First-principles data

According to PBEsol ΔSCF on r²SCAN+rVV10 geometries, an O atom (bonded to C, and to Si of the surface) of intact adsorbed acetic acid on β-Si₃N₄ (0001) surface without adsorbates (surface coverage 0.67 nm⁻²) (remark: its lab check passed, but had no case like this; the surface is metastable, as it has a lower form; at best metastable, as a reacted form is lower) has a core-level O 1s binding energy (from the vacuum level of the adsorbate-free surface, calibrated to one measured line) of 537.45 eV. At the transition-state theory on rev-vdW-DF2//r²SCAN+rVV10 level, the reaction O-H* + MoF6 → O-MoF5* + HF (with that O pulled off the surface in the product's settled form) on amorphous TiO₂ with 4.1 OH/nm² (in-plane cell area 1.46 nm², pressure of the gas 10 Pa) (remark: this method missed its lab check on sticking probabilities; a higher saddle may lie on the way; an unconfirmed saddle; one patch of a glass that a learned potential made; with estimated vibrations) shows a log10 of the net rate per site in s⁻¹, ignoring competing reactions (150 °C) of -0.1, a log10 of the net rate per site in s⁻¹, ignoring competing reactions (250 °C) of -0.1, a log10 of the net rate per site in s⁻¹, ignoring competing reactions (350 °C) of -0.1 and a log10 of the net rate per site in s⁻¹, ignoring competing reactions (450 °C) of -0.1. At the ωB97M-V/SMD//B3LYP-D4 with no outer waters level, the aqueous conversion of [Zn(CH4N2O)(H2O)5]²⁺ (octahedral, singlet, ligand bound by 1 carbonyl O) to [Zn(CH4N2O)(H2O)4]²⁺ (trigonal bipyramidal, singlet, ligand bound by 1 carbonyl O) (balanced by liquid water; ligand, in any protonation state: urea) (remark: not checked against measurements) shows a standard Gibbs energy change at 25 °C of 13.1 kJ/mol. At the rev-vdW-DF2 with spin-orbit coupling level, an antiparallel bilayer of SnSe2 in AbC AcB stacking (at -2% biaxial strain, sites lettered from the bottom, anions in capitals) (remark: not checked against measurements) shows a mean electrostatic potential at the upper layer's atoms minus the lower's of 31.6 mV. At the HSE level, the Hᵢ-V_Ge associate in rutile GeO₂ (charge -2, spin 1/2, about Cs symmetry, nucleus: Ge with 6 O at 1.86 to 1.92 Å, 1.92 Å from the atom with the most spin) shows a quadrupole coupling eQVzz/h of ⁷³Ge of 14.3 MHz, a field-gradient asymmetry η of 0.45, a net spin on the atom (in its Voronoi cell) of -0.008 electrons, a net s spin on the atom (in its PAW sphere) of -0.004 electrons, a net p spin on the atom (in its PAW sphere) of -0.008 electrons and a net d spin on the atom (in its PAW sphere) of -0.001 electrons. According to harmonic transition-state theory on rev-vdW-DF2, the reaction CH3OH* → CH3O* + H* on Si-terminated Mo3Si(110) (remark: this method missed its lab check on barriers) has a log10 of the forward rate constant in s⁻¹ (200 °C) of 6.8, a log10 of the forward rate constant in s⁻¹ (300 °C) of 7.9, a log10 of the forward rate constant in s⁻¹ (400 °C) of 8.6, a log10 of the backward rate constant in s⁻¹ (300 °C, per site at unit coverages) of 3.9 and a log10 of the reaction probability per collision from the gas (300 °C) of -2.6. At the HSE06 ΔSCF on r²SCAN geometries level, a-InGaZnO (In:Ga:Zn = 2:1:2) (defect-free, melt-quenched sample 4) (remark: such values missed their lab check; a learned potential made the glass) shows a change in the mean binding-energy difference O 1s less In 3d (relative to crystalline In2O3) of -0.05 eV, a change in the mean binding-energy difference O 1s less Ga 2p (relative to crystalline β-Ga2O3) of -0.43 eV and a change in the mean binding-energy difference O 1s less Zn 2p (relative to crystalline ZnO) of -0.46 eV. At the LAK on r²SCAN geometries level, a Zn atom (bonded to 4 O; 3.50 Å from the defect) at interstitial H (charge -1; as H on metal; nearest metals Ga at 1.6 Å, Ga at 2.5 Å, Ga at 2.8 Å, Ga at 3.0 Å and Ga at 3.3 Å) in amorphous gallium zinc oxide with an atomic Ga:Zn ratio of 5:1 (remark: such values missed their lab check; a learned potential made the glass; usually not the lowest form at this charge; the sign means little, as η is near 1) shows a quadrupole coupling C_Q of ⁶⁷Zn of -18.6 MHz. At the optB88-vdW//rev-vdW-DF2 level, the elementary step MoO₂Cl* → MoOCl* + O* on O-covered Mo(110) with 8.0 preadsorbed O atoms per nm² (1.12 nm² of surface per periodic cell) (remark: this method puts whole depositions too far uphill; the layer rearranges into a higher form than its reference, and a lower one may exist) shows a reaction energy (each species adsorbed separately) of -0.02 eV. At the ωB97M-V/SMD//B3LYP-D4 level, the H₃PO₄-assisted Si-N hydrolysis step in aqueous etching of SiCN (modeled by the Si(NH₂)₃-N(CH₃)₂ cluster) (extra explicit waters: 3, etchant: 1 M, mechanism: associative) (remark: this method missed its lab check; probably overstates the barrier, as another protonated group would leave first; ωB97M-V's Si-N barriers are far below those from measured etch rates) shows a Gibbs energy barrier at 25 °C (largest rise from the reactants or any minimum reached first, even off the path) of 79.3 kJ/mol and a log10 of the Eyring rate per bond in s⁻¹ (25 °C, 1 mol/L of etchant) of -1.1. At the GGA-PBEsol level, the band of the N-C stretch of CH2 bonded to C and N (mixed with the N-C stretch of CH3 bonded to N; the higher in wavenumber of 2 such; 2 modes per cell) at the reacting site after the step Hf(NEtMe)4 → Hf(NEtMe)3* + NEtMe* on pristine Si(100) in the p(2×2) asymmetric-dimer structure (cell covering 1.2 square nanometres) (remark: not checked against measurements; the product may have lower forms; rough, from few k-points) shows an infrared intensity (per cell, summed over both in-plane directions) of 190 km/mol. According to HSE06 ΔSCF on r²SCAN geometries, an O atom (of a hydroxyl; neighbours In at 2.14 Å (which has 6 O), In at 2.17 Å (6 O); H at 0.968 Å; 0.97 Å from the defect) at interstitial H (charge -1; as a hydroxyl; nearest metals In at 2.7 Å, In at 2.8 Å, In at 2.9 Å, Ga at 2.9 Å and Zn at 3.1 Å) in a-InGaZnO (In:Ga:Zn = 3:1:1) (remark: a learned potential made the glass; it may ionize in a larger cell; metals trap two of the electrons, and in HSE06 such forms are almost never as stable as charge +1; includes a lasting rearrangement of the glass; without the cell's charged background, about 0.2 eV higher per unit of positive charge) has a core-level O 1s binding-energy shift (relative to its element's mean in the defect-free film) of 1.21 eV.